First-principles data

- alpha-quartz SiO₂, B-Mg pair (B_Si–Mg_Si), charge -2, spin 1/2, about C1 symmetry, nucleus: O with 1 B at 1.46 Å and 1 Si at 1.59 Å, 2.31 Å from the atom with the most spin: HSE06 integrated p spin density inside the atomic PAW sphere 0.047 electrons